Simulation summary

When Si hopping along Si⁰-Si¹⁺-O at a Si(111)/SiO2 interface, model A (entry 19: Si-Si 2.30 Å, Si-O-Si 135°) is calculated with HSE06 (VASP, on relaxed structures), the formation energy relative to the atom in crystalline Si is 2.57 eV and the migration barrier is 0.0290 eV.